Calculated properties

According to SCAN+rVV10, Hf2VC (space group P63/mmc, No. 194) has a net magnetization of 0.43 μB per atom.